First-principles data

Compound, Symmetry, Theory, Result
La3Rh2Pt2Ge4, Immm, r2SCAN, interband ε2 (3 eV) 12; interband ε2 (5 eV) 8.5
tetragonal Zr4TiCo intermetallic, "P4/mcc, #124", r2SCAN, interband ε2 (3 eV) 16; interband ε2 (5 eV) 9.1
tetragonal PdCuAg2 intermetallic, "P4/mmm, #123", r2SCAN, interband ε2 (0.5 eV) 5.3; interband ε2 (0.75 eV) 2.8; interband ε2 (1 eV) 9.1; interband ε2 (1.25 eV) 17; interband ε2 (1.5 eV) 18; interband ε2 (2 eV) 12
orthorhombic La2IrGa3 intermetallic, "Fmmm, #69", r2SCAN, interband ε2 (0.5 eV) 92; interband ε2 (0.75 eV) 58; interband ε2 (1 eV) 34; interband ε2 (1.25 eV) 27; interband ε2 (1.5 eV) 19; interband ε2 (2 eV) 10
Mg4Ga2Bi, I-4m2, r2SCAN, interband ε2 (0.5 eV) 118; interband ε2 (0.75 eV) 64; interband ε2 (1 eV) 40; interband ε2 (1.25 eV) 31; interband ε2 (1.5 eV) 33; interband ε2 (2 eV) 24
tetragonal manganese platinum silicide (MnPt5Si), "P4/mmm, #123", r2SCAN, interband ε2 (3 eV) 16; interband ε2 (5 eV) 7.2
CrSnO2, R-3m, r2SCAN+U, interband ε2 (0.5 eV) 6.5; interband ε2 (0.75 eV) 1.8; interband ε2 (1 eV) 0.84; interband ε2 (1.25 eV) 0.67; interband ε2 (1.5 eV) 0.60; interband ε2 (2 eV) 1.3
cubic Sc3CBi, "Pm-3m, #221", r2SCAN, interband ε2 (3 eV) 8.8; interband ε2 (5 eV) 9.0
tetragonal Sr2CuZn3Sn4 intermetallic, "P-4m2, #115", r2SCAN, interband ε2 (0.5 eV) 64; interband ε2 (0.75 eV) 25; interband ε2 (1 eV) 17; interband ε2 (1.25 eV) 12; interband ε2 (1.5 eV) 14; interband ε2 (2 eV) 20
tetragonal La3ZnIn2 intermetallic, "P4/mmm, #123", r2SCAN, interband ε2 (3 eV) 10; interband ε2 (5 eV) 6.0
orthorhombic Sc5CP2, "Pbam, #55", r2SCAN, interband ε2 (0.5 eV) 54; interband ε2 (0.75 eV) 30; interband ε2 (1 eV) 25; interband ε2 (1.25 eV) 15; interband ε2 (1.5 eV) 13; interband ε2 (2 eV) 8.5
cubic Nb6RuZn intermetallic, "Pm-3, #200", r2SCAN, interband ε2 (0.5 eV) 123; interband ε2 (0.75 eV) 76; interband ε2 (1 eV) 67; interband ε2 (1.25 eV) 64; interband ε2 (1.5 eV) 55; interband ε2 (2 eV) 33
orthorhombic magnesium zirconium carbide (MgZr3C), "Cmcm, #63", r2SCAN, interband ε2 (0.5 eV) 33; interband ε2 (0.75 eV) 37; interband ε2 (1 eV) 29; interband ε2 (1.25 eV) 24; interband ε2 (1.5 eV) 23; interband ε2 (2 eV) 13
orthorhombic Y3Zn9In2 intermetallic, "Immm, #71", r2SCAN, interband ε2 (3 eV) 13; interband ε2 (5 eV) 7.5
orthorhombic strontium indium arsenide (SrInAs), "Pnma, #62", r2SCAN+rVV10, interband ε2 (3 eV) 15; interband ε2 (5 eV) 6.8
ScAg8Al4, I4/mmm, r2SCAN, interband ε2 (3 eV) 15; interband ε2 (5 eV) 4.4